Simulation summary

According to DFT-r2SCAN, monoclinic (P21/c) HfO2 with Y on 9.38% of the cation sites and V on 9.38% of the cation sites (stress-free, one quasi-random Hf26Y3V3O64 cell) (remark: not checked against measurements) has a mean optical permittivity of 4.82.

At the DFT (LDA) level, polar orthorhombic (Pca21) Hf0.75Zr0.25O2 with Ca on 3.12% of the cation sites and compensating vacancies on 1.56% of the O sites (zero external stress, random alloy modelled by one Hf23Zr8CaO63 SQS) (remark: not checked against measurements) shows a mean optical permittivity of 5.18.

According to DFT (LDA), HfO2:Ba,Nb (6.25 and 12.5 cat%, respectively) in the monoclinic P21/c phase (zero external stress, random alloy modelled by one Hf26Nb4Ba2O64 SQS) (remark: not checked against measurements) has a mean optical permittivity of 5.25.

At the DFT-HSE06 level, polar orthorhombic (Pca21) Hf0.25Zr0.75O2 with La on 6.25% of the cation sites and compensating vacancies on 1.56% of the O sites (zero external stress, random alloy modelled by one Zr23Hf7La2O63 SQS) (remark: not checked against measurements) shows a mean optical permittivity of 4.58.

According to DFT-r2SCAN, Ca+Mo co-substituted ZrO2 with the tetragonal P42/nmc structure (cation-site fractions: 6.25% Ca, 6.25% Mo) (zero external stress, random alloy modelled by one Zr28Ca2Mo2O64 SQS) (remark: not checked against measurements; the tetragonal cell is distorted, and is tetragonal only on average) has a mean optical permittivity of 5.07.

According to r2SCAN+rVV10, the P21/c monoclinic phase of Hf0.75Zr0.25O2 with Ca dopants at 6.25% of cation sites and charge-neutralizing O vacancies at 3.12% of sites (zero external stress, random alloy modelled by one Hf23Zr7Ca2O62 SQS) (remark: not checked against measurements) has a mean optical permittivity of 4.53.

At the r2SCAN+rVV10 level, tetragonal (P42/nmc) Hf0.5Zr0.5O2 with Zn on 6.25% of the cation sites and W on 6.25% of the cation sites (stress-free, one quasi-random Hf14Zr14Zn2W2O64 cell) (remark: not checked against measurements; the tetragonal cell is distorted, and is tetragonal only on average; the cell is held, and may deform if free) shows a mean optical permittivity of 4.97.

According to DFT-PBEsol, Hf0.5Zr0.5O2:Al,P (3.12 and 3.12 cat%, respectively) in the monoclinic P21/c phase (zero external stress, random alloy modelled by one Hf15Zr15AlPO64 SQS) (remark: not checked against measurements) has a mean optical permittivity of 5.00.